MgCdZn3S5 (R3m) by HISS+SOC => calculated smallest valence-to-conduction band gap at the same k-point 3.371 eV
In4S4TeSe (Imm2) by DFT-LDA (remark: doubtful: it includes the strain energy of another functional's geometry) => formation energy -0.5 eV/atom
Cs2K2AgAuSb2 (P-1) by DFT (PBEsol) => speed of sound (longitudinal, polycrystalline) 2.394 km s⁻¹, shear sound speed (polycrystalline) 1.284 km s⁻¹, θ_D from the mean sound velocity 129.1 K
KAuH2 (R-3m) by HSE06 hybrid DFT => atomic volume 23 A^3/atom